r2SCAN on r2SCAN+rVV10 geometries run on free-standing α-PbO2-type (Pbcn) TiO2(001) slab with 6 cation layers, planes indexed in a 4.5 × 5.5 × 4.9 Å lattice, (2×1) surface mesh, loading of 5 H2O/50 Å² on each face (remark: not checked against measurements; these methods wrongly put other TiO2 phases below rutile) finished: energy relative to the bulk rutile (P42/mnm) phase and free H2O at 0 K = -143.2 meV per cation, energy of the crystal that it was cut from relative to the bulk rutile (P42/mnm) phase = -19.5 meV per cation